When RaCd₂Sb₂ [P3̄m1] is calculated with HSE, the theoretical largest eigenvalue gap in the neighborhood of the Fermi level is 0.459 eV and the theoretical energy separation between the highest filled and lowest empty states is 0.459 eV.
We ran GGA-PBEsol on the (100) surface of In2GeTe6 [C2/c] (12.4 Å film) and found that its CBM depth below vacuum is 4.52 eV.
We ran rev-vdW-DF2 on TaMo₄S₆Se₄ [Cm] and found that its electronic density of states near the Fermi level (within about 0.4 eV) is 0.253 states/eV per atom.
We ran r²SCAN on a neutral Pt interstitial (Ptᵢ) in Sc₂Pt₄ZnSi₃ [P4̄m2] (30-atom supercell) and found that its largest displacement magnitude among host-lattice atoms is 1.228 Å.
We ran GGA-PBEsol on Mg at the Sn position (Mg_Sn) in In₄Sn [C2/m] (on 1 of 6 sublattice sites) and found that its electronic density of states near the Fermi level (within about 0.4 eV) is 0.457 states/eV per atom.
We ran r²SCAN on a neutral Ti vacancy (site 3 of 4) in Ti8ZnSb2 [P-1] (33-atom cell, from the pure elements) and found that its ΔE_f is 1.58 eV.
When Te at the Sn position (Te_Sn) in tetragonal rutile SnO₂ (on 1 of 8 sublattice sites) is calculated with TM, the theoretical largest eigenvalue gap in the neighborhood of the Fermi level is 1.008 eV and the theoretical energy separation between the highest filled and lowest empty states is 1.008 eV. Experiment gives undoped SnO2 (P42/mnm) a band gap of 3.47 eV (298 K).
When a neutral Ru vacancy defect (Vac_Ru) (site 3 of 3) in Ru₅CoAl₆ [P4/mmm] (24-atom cell, μ_i = μ_i(pure element)) is calculated with PET-OMat-S (machine-learned potential), the ΔE_f is 1.20 eV.
When Zr₃Nb₂MoN₆ [P6̄m2] is calculated with BEEF-vdW, the electronic density of states near the Fermi level (within about 0.4 eV) is 0.454 states/eV per atom.
When MgHf2Ga9 [P4/mmm] is calculated with r²SCAN, the electronic density of states near the Fermi level (within about 0.4 eV) is 0.364 states/eV per atom.
We ran HSE on a neutral Ta vacancy defect (Vac_Ta) (next to 2 As and 4 P) in Ta₃Nb₃AsP₅ [P1] (48-atom supercell) and found that its theoretical energy separation between the highest filled and lowest empty states is 0.000 eV.
When B at the Ga position (B_Ga) (site 2 of 4) in InGa₄AlP₆ [Pmm2] (on 1 of 8 sublattice sites) is calculated with BLYP+D3 (remark: doubtful: it includes the strain energy of another functional's geometry), the ΔE_sub is 1.08 eV.